Simulation summary

gas-phase dissociative electron attachment e⁻ + Hdmamp → CH2NMe2 + (CH3)2COH⁻, parent molecule: 1-dimethylamino-2-methyl-2-propanol
functional: ωB97M-V//ωB97X-D3(BJ)
remark: not checked against measurements
thermodynamic energy threshold E<sub>thr</sub> at 0 K: 3.32 eV

Ru(tmm) adsorbed on Ru(10-11), tmm: trimethylenemethane
functional: rev-vdW-DF2
remark: this method missed its lab check
formation energy relative to Ru(s), CH<sub>4</sub>(g) and H<sub>2</sub>(g): 2.92 eV

Σ53 (720)[001] symmetric tilt grain boundary in diamond-cubic Si
functional: DFT-r2SCAN
maximum interstitial hole radius (hole center to nearest nucleus): 2.57 Å

glassy InGaZnO<sub>4</sub>, O atom (of a hydroxyl; neighbours Zn at 2.00 Å (which has 5 O), Zn at 2.07 Å (4 O), In at 2.16 Å (6 O); H at 0.994 Å; 0.99 Å from the defect) at interstitial H (charge +1; as a hydroxyl; nearest metals Zn at 2.3 Å, Zn at 2.4 Å, Zn at 2.5 Å, In at 2.5 Å and In at 2.7 Å), spectral broadening 1 eV, measured ZnO peak used as the energy calibration standard
functional: r2SCAN with half a core hole
remark: such values missed their lab check; a learned potential made the glass
photon energy at which the O K-edge absorption cross section first reaches 0.25 Mb: 534.00 eV
centre of gravity of the oxygen K-edge X-ray absorption spectrum over 528–548 eV: 540.23 eV
1st peak energy in O K-XANES (of 2 peaks): 537.9 eV
O K-edge XAS peak position (peak 2 of 2): 540.9 eV

ScAl<sub>3</sub> (Pm-3m), Nb<sub>Al</sub>
functional: RPBE + defect scattering theory
remark: not checked against measurements
residual resistivity per atomic percent in the dilute limit: 26.2 μΩ cm per at.%

O diffusion along the bcc Mo Σ3[1-10](112) STGB
functional: RPBE
remark: the same calculation in r2SCAN missed its lab check
activation energy Q for diffusion parallel to [1-10], incl. any defect formation: 0.85 eV
activation energy Q for diffusion parallel to [11-1], incl. any defect formation: 1.13 eV

ZB GaAs, Mo<sub>Ga</sub>, within the relaxation time approximation at 300 K, 1 × 10^20 defects per cm^3, each with charge +1 and 2 unpaired electrons, no scattering by free carriers
functional: r2SCAN + T-matrix and Boltzmann transport
remark: this method missed its lab check on dopants that give free carriers; the defect's scattering is probably a little low; leaves out scattering by the defect's spin or reorientation
frequency up to which the spectral thermal conductivity integrates to 50% of κ<sub>lat</sub>: 1.6 THz
MFP below which phonons contribute 50% of the lattice thermal conductivity: 190 nm

surface reaction CHNH(ads) → HCN(ads) + H(ads) on the Mo/N-terminated (001) plane of β-Mo<sub>2</sub>N
functional: harmonic transition-state theory on RPBE//rev-vdW-DF2
log₁₀ of the forward rate constant k<sub>f</sub> (s⁻¹) at 200 °C: 2.8
log₁₀ of the forward rate constant k<sub>f</sub> (s⁻¹) at 300 °C: 4.7
log₁₀ of the forward rate constant k<sub>f</sub> (s⁻¹) at 400 °C: 6.0
log10(k<sub>rev</sub>/s⁻¹) at 300 °C, per site at unit coverages: 3.5

gaseous VO(OiPr)3, name: triisopropoxooxovanadium
functional: B2GP-PLYP-D3(BJ)//ωB97X-D3(BJ)
remark: not checked against measurements; spin-contaminated
first vertical ionization energy: 9.57 eV

hydroxylated wurtzite ZnO(0001), OH_br density = 5.6 nm⁻² (br = bridging), reaction O-H* + O-GaMe2* → (O)2GaMe* + CH4 (later ligand exchange; following O-H* + GaMe3 → O-GaMe2* + CH4; the grafted Ga is bonded to one O and one OH of the surface), surface supercell of 1.08 nm²
functional: rev-vdW-DF2//r2SCAN+rVV10
remark: not checked against measurements; may be largely strain; the polar slab has an unscreened field
reaction energy ΔE<sub>r</sub> to the isolated products: 0.32 eV
ΔE<sub>rxn</sub> (adsorbed products, before desorption): 0.10 eV
desorption energy of the volatile product: 0.23 eV

dicobalt hexacarbonyl tert-butylacetylene adsorbed on bare CoSi2(111), ending in a Si-Co-Si trilayer, molecularly adsorbed at 0.91 per nm²
functional: rev-vdW-DF2
remark: not checked against measurements
E<sub>ads</sub> (negative for stable adsorption): -0.86 eV

gas-phase ion-pair formation e⁻ + MoMeCl2 → MoCl2⁻ + CH3⁺ + e⁻
functional: B2GP-PLYP-D3(BJ)//ωB97X-D3(BJ)
remark: not checked against measurements
thermodynamic energy threshold E<sub>thr</sub> at 0 K: 9.89 eV

SiH<sub>2</sub>I<sub>2</sub> on an amorphous SiO<sub>2</sub> surface with an Si-CH<sub>3</sub> density of 4.1 nm⁻², molecularly adsorbed at 0.69 per nm²
functional: r2SCAN+rVV10
remark: one small patch, and a learned potential made the glass
deformation energy of the surface: 0.01 eV
ΔE<sub>def</sub> of the adsorbate: 0.00 eV
interaction energy of the deformed adsorbate and surface: -0.53 eV
ΔE<sub>c</sub>,nl on adsorption (nonlocal dispersion term): -0.35 eV
ΔZPVE upon adsorption: 0.01 eV
highest normal-mode wavenumber of the adsorbate in the harmonic approximation: 2278 cm-1

reaction CO* → C* + O* on Al-terminated θ-CuAl2(001) precovered with 10.9 O per nm², A = 1.46 nm²
functional: r2SCAN+rVV10//rev-vdW-DF2
remark: the same calculation in rev-vdW-DF2 missed its lab check on clean surfaces' barriers; the layer has a lower arrangement that the search missed; the saddle has no imaginary mode on a rigid slab; the surface itself rearranges; the layer rearranges into a higher form than its reference, and a lower one may exist; may include a further rebuilding of the surface; the saddle is mainly another motion than the bond's breaking
E<sub>TS</sub>(covered) − E<sub>TS</sub>(clean), both relative to the gas phase: -0.33 eV

reactant complex of the gas-phase ligand exchange SiH3N(CH3)2 + Zn(C2H5)2 → SiH3CH2CH3 + Zn(N(CH3)2)(C2H5), in the singlet electronic state
functional: ωB97X-D3(BJ)
separation of the zinc and nitrogen atoms between which the reaction forms a bond: 2.34 Å
Mayer bond index of the Zn-N bond that the reaction creates: 0.16

Ge (P6<sub>3</sub>/mmc), substitutional phosphorus atom occupying the germanium site at the (0001) stacking fault of type I3 (T2), +1 charge state, referenced to the corresponding site in the bulk
functional: HSE06 on r2SCAN geometries (VASP)
remark: not checked against measurements
site energy at 1.2 Å from the fault center (hexagonal stacking): 0.002 eV
E<sub>seg</sub> (cubic stacking, 2.1 Å from the fault midplane): 0.001 eV

wurtzite GaN, Zn<sub>Ga</sub>–O<sub>N</sub> pair, charge 0, atom: Zn with 3 N at 1.98 Å and 1 O at 2.19 Å, part of the defect
functional: DFT-r2SCAN
net Bader charge on Zn in the ground state: 1.11 e

gas-phase oxidative addition Ir(MeCp) + SiH2Cl2 → IrH(SiHCl2)(MeCp)
functional: ωB97M-V//ωB97X-D3(BJ)
remark: this method missed its lab check on transition metals' reaction enthalpies; strong spin-orbit coupling is left out
molar reaction enthalpy Δ<sub>r</sub>H at T = 298 K: -358.2 kJ mol⁻¹
Gibbs free energy of the products relative to the reactants at 100 °C and 1 bar: -284.6 kJ mol⁻¹
Gibbs free energy of the products relative to the reactants at 200 °C and 1 bar: -264.4 kJ mol⁻¹
Gibbs free energy of the products relative to the reactants at 300 °C and 1 bar: -244.3 kJ mol⁻¹
Gibbs free energy of the products relative to the reactants at 400 °C and 1 bar: -224.2 kJ mol⁻¹

a Si dangling bond (backed by three C) near the interface of Al2O3 on 4H-SiC(0001), 0.8 Å into the 4H-SiC from interface 1, the Si face, (0001), of 4H-SiC against Al2O3, total charge 0, reaction: Si• + H2 → Si-H + H
functional: LC-ωPBE
remark: one path at one site in one model; the same calculation in HSE06 missed its lab check
E<sub>IS</sub> − E(DB⁰) − E(H<sub>2</sub>, gas): 0.25 eV
apparent reaction barrier measured from the isolated neutral dangling bond and gaseous H<sub>2</sub>: 0.76 eV
energy of the final state with respect to the neutral dangling bond plus free H<sub>2</sub>: 0.61 eV
reaction energy at infinite separation of reactants and products: 0.53 eV

non-crystalline In–Ga–Zn oxide with [In]:[Ga]:[Zn] = 2:2:1, Ga atom (bonded to 5 O at 1.86 to 2.13 Å) (the lower in coupling of 2 such), undefected host, quenched structure no. 5
functional: HSE06 on r2SCAN geometries
remark: such values missed their lab check; a learned potential made the glass
NQCC C_Q for Ga-71: -10.9 MHz

bare Cu(111) surface, reaction aniline → C6H6N* + H* (by C-H scission), 10 Pa gas pressure, 0.88 nm² cell
functional: transition-state theory on r2SCAN+rVV10
remark: this method missed its lab check on sticking probabilities; assumes that the H is carried off; with estimated vibrations
log₁₀ of the net reaction rate per surface site (s⁻¹) at 150 °C, side reactions ignored: -3.4
log₁₀ of the net reaction rate per surface site (s⁻¹) at 250 °C, side reactions ignored: -2.5
log₁₀ of the net reaction rate per surface site (s⁻¹) at 350 °C, side reactions ignored: -2.1
log₁₀ of the net reaction rate per surface site (s⁻¹) at 450 °C, side reactions ignored: -1.8

Al<sub>2</sub>Pt (Fm-3m), (331) facet, outer planes as cut: Pt/Al/Al/Pt at depths of 0.0/0.3/1.0/1.4 Å
functional: optB88-vdW//rev-vdW-DF2
remark: not checked against measurements
work function: 4.61 eV

bare W(110) surface, reaction MoCp2H2 → C10H11Mo* + H* (by C-H scission; MoCp2H2 = bis(cyclopentadienyl)dihydridomolybdenum) at a full inhibitor layer of acetic acid (bound by AcOH → C2H3O2* + ½ H2; 7.4 per nm²), less one molecule per cell,, 10 Pa gas pressure, 1.48 nm² cell
functional: transition-state theory on rev-vdW-DF2//r2SCAN+rVV10
remark: not checked against measurements; a higher saddle may lie on the way; with estimated vibrations
Arrhenius activation energy of the reaction from the adsorbed state at 250 °C: 3.27 eV
log10 of the first-order rate constant for reaction of the adsorbed species, in s⁻¹, at 250 °C: -19.3
lg of the reactive collision probability at the surface at 250 °C: -33.8

non-crystalline TiO<sub>2</sub> with 4.1 surface OH groups per square nanometer, reaction O-H* + Ru(EtCp)2 → O-Ru(EtCp)* + EtCpH (Ru(EtCp)2 = bis(ethylcyclopentadienyl)ruthenium) at a full inhibitor layer of acetylacetone (enol) (bound by Hacac + OH* → C5H7O2* + H2O; 2.0 per nm²), 10 Pa gas pressure, 1.46 nm² cell
functional: transition-state theory on r2SCAN+rVV10
remark: not checked against measurements; from a constrained structure, not a true saddle; one patch of a glass that a learned potential made; with estimated vibrations
log₁₀ of the net reaction rate per surface site (s⁻¹) at 150 °C, side reactions ignored: -26.7
log₁₀ of the net reaction rate per surface site (s⁻¹) at 250 °C, side reactions ignored: -21.9
log₁₀ of the net reaction rate per surface site (s⁻¹) at 350 °C, side reactions ignored: -18.6

diamond (carbon), substitutional manganese dopant, charge +1, 2 unpaired electrons, no free-carrier scattering, 1e20 defects/cm³
functional: r2SCAN + T-matrix and Boltzmann transport
remark: this method missed its lab check on dopants that give free carriers; leaves out scattering by the defect's spin or reorientation
lattice thermal conductivity reduction at room temperature: 75 %
Δ(1/κ) at room temperature: 1.3 m K/kW

an isolated pair of neutral S and Ga atoms, lowest electronic state found, spin-unrestricted
functional: scalar-relativistic r2SCAN
net number of unpaired spins at a separation of 0.5 Å: 1
net number of unpaired spins at a separation of 0.6 Å: 1
net number of unpaired spins at a separation of 0.7 Å: 1
net number of unpaired spins at a separation of 0.8 Å: 1
net number of unpaired spins at a separation of 0.9 Å: 1
net number of unpaired spins at a separation of 1 Å: 1

monoclinic ZrO<sub>2</sub>, Rh<sub>Zr</sub>, charge -1, atom: O with 3 Zr at 2.07 to 2.13 Å, 2.9 Å from the defect
functional: DFT-r2SCAN
net Bader charge on O in the ground state: -1.30 e
change in O Bader charge relative to the perfect crystal: 0.06 e

α-Al<sub>2</sub>O<sub>3</sub> (R-3c), Va<sub>O</sub>–N<sub>O</sub> pair, charge 0, spin 1/2, about C1 symmetry, nucleus: O with 4 Al at 1.85 to 1.97 Å, 3.26 Å from the atom with the most spin
functional: r2SCAN on HSE06 geometries
electric quadrupole interaction constant eQV_zz/h of O-17: 2.14 MHz
spin-up minus spin-down electron count in the atom's Voronoi cell: 0.022 electrons

RhH(CO)<sub>3</sub> → RhH(CO)<sub>2</sub> + CO (gas phase)
functional: B2GP-PLYP-D3(BJ)//ωB97X-D3(BJ)
remark: not checked against measurements
ΔE<sub>diss</sub>(0 K): 1.58 eV

Ca and Hf co-doped wurtzite AlN (16.7% and 16.7% of cation sites, respectively), (0001) film, ε<sub>xx</sub> = ε<sub>yy</sub> = 0%, single SQS cell (Al<sub>32</sub>Ca<sub>8</sub>Hf<sub>8</sub>N<sub>48</sub>)
functional: r2SCAN+rVV10
effective coordination number around N: 3.5
average length of bonds to N: 1.945 Å

CH<sub>2</sub>CHNH<sub>2</sub>(ads) → CHCHNH<sub>2</sub>(ads) + H(ads) on Si-terminated NiSi<sub>2</sub>(111)
functional: harmonic transition-state theory on rev-vdW-DF2
remark: this method missed its lab check on barriers
log₁₀ of the forward rate constant k<sub>f</sub> (s⁻¹) at 200 °C: 3.1
log₁₀ of the forward rate constant k<sub>f</sub> (s⁻¹) at 300 °C: 5.2
log₁₀ of the forward rate constant k<sub>f</sub> (s⁻¹) at 400 °C: 6.7
log10(k<sub>rev</sub>/s⁻¹) at 300 °C, per site at unit coverages: 3.2
base-10 logarithm of the reactive sticking coefficient at 300 °C: -4.7

SiI<sub>2</sub>OCH(CH<sub>3</sub>)<sub>2</sub>* → CH<sub>3</sub>CH(CH<sub>3</sub>)O* + SiI<sub>2</sub>* on the Si-terminated C49-TiSi<sub>2</sub>(021) surface (a < c < b)
functional: r2SCAN+rVV10//rev-vdW-DF2
remark: the same calculation in rev-vdW-DF2 missed its lab check
activation barrier relative to the adsorbed reactant: 0.41 eV